Simulation summary

| Formula | Space group | Theory | Result |
|---|---|---|---|
| tetragonal Ti2NbO6 | No. 136 | r2SCAN meta-GGA | volume 11 Å^3/atom |
| orthorhombic SmNiSi3 | No. 65 | r2SCAN meta-GGA | E_f -0.7 eV per atom |
| MnPt5Si | P4/mmm | r2SCAN meta-GGA | volume 15 Å^3/atom |
| tetragonal Sc2MoO6 | No. 136 | r2SCAN meta-GGA | volume 12 Å^3/atom |